GaScN2 [P4/mmm] (at the lattice parameters of ScInN2) was studied in PBEsol, where its VRH shear modulus G equals 86.17 GPa, its Hill-averaged Young's modulus equals 205.7 GPa, its elastic stiffness c11 equals 282.4 GPa, its elastic stiffness c12 equals -23.93 GPa, its elastic stiffness c13 equals 84.77 GPa and its elastic stiffness c33 equals 153.2 GPa.
SrCaSn2O6 [Fm-3m] (at 7.5 GPa) was studied in PBEsol, where its conduction-band effective mass equals 0.24 m_e.